Simulation summary

Q: What does PBEsol give for Ca₂AlBiO₆ (P2₁/c)?
A: The lowest ω_opt(Γ) (< 0 if imaginary) is 92.05 1/cm.

Task: estimate the HISS result for the (010) surface of AgBi2Se3Cl (P21/m) (10.2 Å film).
Answer: calculated E_gap 1.96 eV

Q: What does r2SCAN give for the neutral point defect V_N (site 3 of 8) in In₂GaAl₅N₈ (Cm) (32-site supercell)?
A: The mean outward relaxation of the nearest neighbours around the defect is -0.031 angstrom and the largest displacement of a host atom is 0.357 angstrom.

Task: estimate the HSE06 result for the (100) surface of MgPt₂Ni (I4/mmm) (3.9 Å thick film) (remark: doubtful).
Answer: density of states N(E) averaged over approximately EF ± 0.2 eV 0.277 states/eV per atom and spin polarisation near the Fermi level 17.51 %

Q: What does r2SCAN+SOC give for the (110) surface of Zr₄PtAg (P4/mmm) (9.4 Å thick film) (remark: doubtful: it includes the strain energy of another functional's geometry)?
A: The surface energy γ is 1.80 J/m2.

Task: estimate the r2SCAN result for the (100) surface of orthorhombic lithium thioindate (6.9 Å thick film).
Answer: EA 3.96 eV

Task: estimate the r2SCAN result for the neutral point defect Caᵢ in Ca₂Zn₇Al (P-4m2) (30-site supercell).
Answer: density of states N(E) averaged over approximately EF ± 0.4 eV 0.391 states/eV per atom

Q: What does r2SCAN give for the neutral point defect V_Ti (15-fold site) in Ti₃GeN (Cmcm) (30-site supercell)?
A: The largest displacement of a host atom is 0.140 angstrom.

Q: What does WC give for the point defect Ba_Rb in Rb₂VF₄ (I4/mmm) (1-in-8 replacement)?
A: The calculated widest DOS gap near the Fermi level EF is 0.714 eV and the calculated ε(lowest unoccupied) − ε(highest occupied) is 0.000 eV.

Task: estimate the r2SCAN result for Nb₃N₂ (R-3c).
Answer: cell parameter a 5.262 angstrom and c 15.55 angstrom

Q: What does rVV10 give for Zr₃Co₂PtAl₃ (P-62m)?
A: The density of states N(E) averaged over approximately EF ± 0.2 eV is 0.589 states/eV per atom.

Q: What does PET-OMat-S (machine-learned potential) give for the (100) surface of Zr3FeCu (C2/m) (11.8 Å film) (remark: doubtful)?
A: The surface energy γ is 1.44 J/m2.

Task: estimate the rev-vdW-DF2 result for the neutral point defect Zn_Ru in RuPtZnAl (F-43m) (32-site supercell).
Answer: density of states N(E) averaged over approximately EF ± 0.4 eV 0.259 states/eV per atom

Task: estimate the rMS-RPBEl result for W₅Mo₂ (R-3m).
Answer: density of states N(E) averaged over approximately EF ± 0.4 eV 0.509 states/eV per atom

Task: estimate the optB88-vdW result for the point defect Bi_W (site 3 of 3) in TaW₃S₄Se₄ (Pm) (1-in-6 replacement).
Answer: density of states N(E) averaged over approximately EF ± 0.4 eV 0.414 states/eV per atom

Q: What does HSE06 give for the (100) surface of Al₅AsSb₄ (Imm2) (4.3 Å thick film)?
A: The calculated E_gap is 2.14 eV.